First-principles data

## β-Si3N4 [P63/m], Mg on Si's site, charge -1, spin 1/2, about Cs symmetry, nucleus: N with 3 Si at 1.74 to 1.77 Å, 2.85 Å from the atom with the most spin, mean of 2 alike
HSE results
p-orbital spin population in the atom's PAW sphere: 0.059 electrons

## two-atom system of uncharged P and S in free space, CM-frame energies, classical scattering off the repulsive wall of the lowest electronic state found
scalar-relativistic Hartree-Fock results
remark: not checked against measurements
σMT(E = 100 eV): 3.18 Å²
σMT(E = 300 eV): 1.70 Å²
σMT(E = 1000 eV): 0.753 Å²
σMT(E = 3000 eV): 0.313 Å²

## gas-phase reaction Sc(tBu)3 → Sc(tBu)2 + tBu
ωB97M(2)//PBE0-D3(BJ) results
remark: not checked against measurements
bond dissociation enthalpy (BDE) at 298 K: 257.9 kJ/mol

## amorphous In-Ga-Zn oxide (In:Ga:Zn = 3:2:1), In atom (bonded to 6 O at 2.11 to 2.44 Å), defect-free, quenched sample 1
HSE06 on r²SCAN geometries results
remark: such values missed their lab check, which had only other elements; a learned potential made the glass
¹¹⁵In nuclear quadrupole coupling constant (C_Q): -229 MHz

## oxygen vacancy in amorphous In–Ga–O (In:Ga = 3:1), structure 7, 180 atoms per cell
DD-PBE0 + transition-state theory with r²SCAN prefactors results
remark: a learned potential made the glass; not checked against measurements
log₁₀ Dq (cm² s⁻¹), q = +2, at 100 °C: -23.7
log₁₀ Dq (cm² s⁻¹), q = +2, at 200 °C: -19.4
log₁₀ Dq (cm² s⁻¹), q = +2, at 300 °C: -16.6
log₁₀ Dq (cm² s⁻¹), q = +2, at 400 °C: -14.6

## cleavage of the Si–C bond in SiF3-CH3, a molecular model of low-k organosilicate glass, by the F⁻ ion in water, 3 added explicit waters, c(etchant) = 1 mol/L, along the associative path
PBE0-D3(BJ)/SMD//B3LYP-D4 results
remark: this method missed its lab check
Gibbs free energy of the reactant complex relative to the separated reactants at 25 °C: 36.7 kJ/mol
Gibbs energy of the first transition state relative to the separated reactants (Si-F forms and Si-O forms, 25 °C): 100.4 kJ/mol
ΔGIM relative to the sum of the isolated reactants (adduct intermediate, T = 25 °C): 31.7 kJ/mol
Gibbs free energy of TS2 (Si–C bond cleavage with H transfer) relative to the separated reactants at 25 °C: 125.4 kJ/mol
free energy of the product complex with respect to the isolated reactants at 25 °C: -91.5 kJ/mol

## AlCpCl adsorbed on Al/Sc-terminated Al3Sc(111)
rev-vdW-DF2 results
remark: this method missed its lab check; some starts fell apart, so it may be short-lived
formation energy w.r.t. Al(s) + CH4(g) + HCl(g) + H2(g): 3.34 eV

## layer of NH2 adsorbed on the nitrogen-terminated (10-11) face of epsilon-TaN, lateral cell area: 1.12 nm²
rev-vdW-DF2 results
φ (coverage 0.9 nm⁻²): 4.01 eV
Bader net charge per adsorbed species (mean) at 0.9/nm²: -0.55 e
φ (coverage 3.6 nm⁻²): 3.37 eV
Bader net charge per adsorbed species (mean) at 3.6/nm²: -0.57 e
φ (coverage 7.1 nm⁻²): 3.16 eV
Bader net charge per adsorbed species (mean) at 7.1/nm²: -0.53 e